Cs₁₆Ag₇Bi₈InBr₄₈ (R3) / HSEsol / formation energy -1.2 eV atom⁻¹
NbW₂B (Cmcm) / GGA-PBEsol / formation energy -0.4 eV atom⁻¹
Li₄CdIn₂GeTe₂S₆ (P2) / r²SCAN / volumetric mass density 3.82 g/cm³ / E_hull (compound itself excluded from the hull) 47 meV atom⁻¹ / cohesive energy (E_coh) 3.34 eV atom⁻¹
CaPbSiO₅ (C2/c) / r²SCAN / cell volume per atom 13 Å³ per atom
ScHf₄N₄ (C2/m), dilute limit of Cu doping / r²SCAN / Cu solution enthalpy 2.17 eV / heat of solution of copper at its solubility limit 2.38 eV / ΔV_rel(Cu) -1.1 Å^3 / solution enthalpy difference (at saturation minus from the element) 0.21 eV
NaCrF₆ (Pnma), (001) surface plane / r2SCAN+U+rVV10 / specific surface energy 0.2 J/m2
Ca₂₃SnW₇PoO₄₈ (P-1) / r²SCAN / formation energy -2.9 eV atom⁻¹
Hf₃B₃Sb₂ (P-3m1) / r²SCAN / total magnetic moment per atom 0.0 μB per atom
Cs₄Co₂Mo₂N₇ (P-1) / r²SCAN / volumetric mass density 4.97 g/cm³ / E_hull (compound itself excluded from the hull) 90 meV atom⁻¹ / cohesive energy (E_coh) 4.16 eV atom⁻¹
ZnBeGe₂N₄ (Pc) / r²SCAN / formation energy -0.5 eV atom⁻¹
ScW₃B₄ (Amm2) / GGA-PBEsol / cell volume per atom 11 Å³ per atom
Cd6ZnSb2Te4 (C2/c) / G0W0 with spin-orbit coupling / theoretical bandgap energy 0.8 eV
Sr₃PbSe₄ (I4/mmm) / r2SCAN+rVV10 / theoretical bandgap energy 1.8 eV
InTe₃ (Cmcm) / r2SCAN+rVV10 / volumetric mass density 6.73 g/cm³ / E_hull (compound itself excluded from the hull) 79 meV atom⁻¹ / cohesive energy (E_coh) 2.73 eV atom⁻¹ / total DOS at the Fermi energy 0.35 per eV per atom
Lu₃CuGeS₇ (P6₃) / the study of doping limits (r2SCAN, against HSE06's band edges) / Fermi-level limit for hole doping, measured upward from the top of the valence band 0.55 eV / n-type doping limit (E_CBM − EF) 1.08 eV / lesser of the p-type doping limit above EV and the n-type doping limit below EC 0.55 eV
La₂BeB₇ (P4bm) / r²SCAN / formation energy -0.5 eV atom⁻¹
Ba₃Mg₂Ir₄ (Amm2) / GGA-PBEsol / shear modulus of elasticity 23 GPa / Young's modulus of elasticity 62 GPa
BaSr₂(O₂)₃ (P-1) / r²SCAN / shear modulus of elasticity 40 GPa / Young's modulus of elasticity 103 GPa
Ga₄Hf₃O₁₂ (C2/m) / a search for surface states (r2SCAN) (remark: may differ on a face or cut of like energy) / theoretical portion of the bandgap spanned by surface states 0.83 eV / theoretical intrusion of filled surface bands into the bulk gap 0.82 eV / theoretical extent of unoccupied surface states into the band gap 0.01 eV
Ba4O(O2)3 (C2/m) / HSE / total magnetic moment per atom 0.0 μB per atom
CsMgVO₄ (Pnma), start: r²SCAN / G0W0@r2SCAN / lowest direct Eg^QP (G0W0 from r2SCAN) 6.84 eV / offset of the smallest direct gap above the band gap in G0W0 starting from r2SCAN 0.00 eV
Fe₃Ga₂ (C2/m) / r²SCAN / cell volume per atom 14 Å³ per atom
CaNbO₃ (P-1) / r²SCAN / formation energy -3.0 eV atom⁻¹
W₁₀Ge₁₀Si₉ (C2/m), no spin / r²SCAN / formation energy -0.1 eV atom⁻¹